Calculated properties

1. ordered Cd0.75Hg0.25S (R3m, #160), +3% biaxial strain parallel to (11-20): TM median energy of optical transitions 4.685 eV, E_strained − E_unstrained 9.964 meV atom⁻¹, average in-plane normal stress (+ tensile, − compressive) 2.280 GPa
2. Ag2B2S3Se (P1), P1 order with 42% unlike pairs: HSE06 hybrid DFT crystal density 5.110 g/cm^3, mean NN distance 2.108 Å, lattice parameter a 5.474 Å, b lattice parameter 5.838 Å, lattice constant c 9.927 Å
3. Fe3In (P63/mmc), spins parallel: rMS-RPBEl total magnetic moment per atom 1.9 Bohr magnetons per atom
4. C16H24Cl2N2O4 (P-1, #2), +2% biaxial strain parallel to (001): HSE06+D3 computed bandgap energy 2.6 eV
5. Cu3SbTe4 (Pmm2, #25), Amm2 site ordering: r2SCAN meta-GGA computed bandgap energy 0.0 eV
6. ordered KGaI0.5Br2.5 (P1, #1): MN15-L directionally averaged hole effective mass (harmonic mean) 0.869 m₀
7. Gd2BiO2 (I4/mmm), +2% biaxial strain in the (001) plane: rev-vdW-DF2+U total magnetic moment per atom 2.8 Bohr magnetons per atom
8. PbSSeZn (P6_3mc, #186): DFT (PBEsol) (remark: without LO-TO splitting) top zone-centre optical mode 305 cm^-1
9. gadolinium dicarbide (GdC2) (C2/c, #15): r2SCAN meta-GGA bulk elastic modulus 98 GPa
10. ordered Tl2S0.5Se0.5 (C2/m, #12), -1.6% biaxial strain parallel to (010): HSE03 computed bandgap energy 0.0 eV
11. B4NP2Sb (P3m1, #156): DFT (PBEsol) density of states within about 0.2 eV of the Fermi energy 0.167 states/eV per atom
12. Mo2NbNi (R-3m, #166): r²SCAN-L density of states within about 0.2 eV of the Fermi energy 0.989 states/eV per atom, Fermi velocity averaged over the Fermi surface 3.942 10⁵ m/s
13. GeMn3 (Pm-3m, #221), under uniaxial strain of -1.5% in the [001] direction: r2SCAN meta-GGA (remark: doubtful) atomic volume 13 A^3/atom
14. MgCN2 (I-42d): HSE06@PBE computed direct band gap 5.650 eV
15. CsAuHgTe2 (Cmme): evGW@r²SCAN computed bandgap energy 1.8 eV
16. O2Sc2Se (P-3m1, #164): SevenNet-l3i5 (machine-learned potential) stiffness matrix element C44 54.36 GPa, Voigt-Reuss-Hill Poisson ratio ν_VRH 0.300, polycrystalline longitudinal sound velocity 6.161 km/s, transverse wave speed cT in a polycrystalline solid 3.296 km/s, Debye temperature ΘD from the average sound velocity 446.4 K